Li9PN2 (space group R-3m) by optB88-vdW (remark: doubtful: it includes the strain energy of another functional's geometry) => energy of mixing from Li3N and Li3P in the P6/mmm structure 55.12 meV/atom